First-principles data

Task: estimate the r2SCAN+rVV10 result for Li adatom on a freestanding 2H-MoTe2 monolayer.
Answer: most stable charge with Fermi level in mid gap 1 e

Task: estimate the DFT-HSE06 result for the N_S–V_S complex with the vacancy across the layer in free-standing monolayer 2H-MoS2.
Answer: most stable charge with Fermi level in mid gap 0.00 e, highest stable charge 1 e and lowest stable charge -1 e

Task: estimate the dielectric-dependent range-separated hybrid r2SCAN result for an adatom of Au on free-standing monolayer WS2 (2H) under 2% biaxial compression.
Answer: most stable charge with Fermi level in mid gap 0.00 e, highest stable charge 1 e and lowest stable charge -1 e

Q: What does rev-vdW-DF2 give for Se adatom on a freestanding 2H-MoSe2 monolayer?
A: The most stable charge with Fermi level in mid gap is 0.00 e.

Q: What does DFT-HSE06 give for Re substituting for W in an isolated 2H-WSe2 monolayer biaxially stretched by 4%?
A: The most stable charge with Fermi level in mid gap is 1 e, the highest stable charge is 1 e and the lowest stable charge is 0.00 e.

Task: estimate the DFT-HSE06 result for indium ad-atom on a free-standing single sheet of hexagonal BN (remark: a further charge may be stable; a charge is only barely stable).
Answer: most stable charge with Fermi level in mid gap 0.00 e, highest stable charge 1 e and lowest stable charge -1 e